Calculated properties

Compound & Symmetry & Theory & Minimum r2SCAN+vdW frequency of the Γ-point optical and cell-doubling zone-boundary phonons [cm⁻¹] \\
\hline
AgIn3As2Se2 & P-4m2 & r2SCAN+rVV10 & 17 \\